Computed values

At the r2SCAN with HSE06 band edges level, the point defect Nᵢ in Ca₄SiN₄ (space group No. 14) (in the growth environment that most promotes this defect) shows a midgap formation energy of 1.66 eV.

At the r2SCAN with HSE06 band edges level, the point defect B_{C} in 15R-SiC (space group No. 160) (lattice site 3a (0 0 0.05), growth environment most favourable for its incorporation) (remark: further charges may be stable) shows a midgap formation energy of 1.47 eV.

According to r2SCAN+rVV10 with HSE06 band edges, the point defect C_{As} in Sr₃Si₂As₄ (space group No. 15) (at (0.25, 0.2, 0.28), Wyckoff 8f, defect E_form minimized over allowed chemical potentials) (remark: further charges may be stable) has a midgap formation energy of 2.95 eV.

According to r2SCAN+rVV10 with HSE06 band edges, the point defect N_{S} in B1 PbS (in the growth environment that most promotes this defect) has a midgap formation energy of 2.85 eV.

At the r2SCAN with HSE06 band edges level, the point defect Naᵢ in Na₃AsS₃ (space group No. 198) (in the growth environment that most promotes this defect) (remark: further charges may be stable) shows a midgap formation energy of 1.52 eV.

At the r2SCAN with HSE06 band edges level, interstitial O in Li5ReO6 (space group C2/m) (in the growth that favours it most) shows a midgap formation energy of 2.87 eV.

At the r2SCAN with HSE06 band edges level, the point defect La_{Y} in β-Y(BH₄)₃ (in equilibrium with the competing phases the host would decompose into) (remark: further charges may be stable) shows a midgap formation energy of 0.68 eV.

At the r2SCAN with HSE06 band edges level, Ga vacancy in MgGa2SiAs4 (space group I-42m) (in the growth that favours it most) (remark: further charges may be stable) shows a midgap formation energy of 2.41 eV.